First-principles data

With rev-vdW-DF2, we obtain for CH2CC on the (0001) surface of ruthenium a net Bader charge on the adsorbate of -0.74 e, a work function change on adsorption (one adsorbate per 1.02 nm²) of -0.25 eV and a highest harmonic wavenumber of the adsorbate of 3070 cm-1.
With ωB97M-V/SMD//B3LYP-D4, we obtain for HF-assisted hydrolysis of the Si-F bond of Si(SiH3)3-F (cluster model of halogen-etched Si) in water (3 extra explicit H2O, [etchant] = 1 M, associative pathway) (remark: this method missed its lab check; no saddle was found, so a constrained structure stands in for it) a Gibbs energy of the first transition state relative to the separated reactants (Si-O forms, 25 °C) of 58.5 kJ/mol.
Calculations on oxygen vacancy in amorphous indium–zinc oxide (In:Zn atomic ratio 1:3) (sample #1 (153 atoms), Fermi level at the CBM, relative to ½O2) with HSE (remark: a learned potential made the glass; not checked against measurements) yield a lowest formation energy plus long-range migration barrier (charge +2) of 3.05 eV.
With LAK + Boltzmann transport with a constant relaxation time, we obtain for In3S4 (Fd-3m, No. 227) (r2SCAN lattice parameters and atomic positions) (remark: the same calculation in r2SCAN missed its lab check on Hall coefficients for a constant mean free path) an ordinary weak-field Hall coefficient at 295 K (negative if electron-like) of -8.71 ×10⁻¹⁰ m³/C.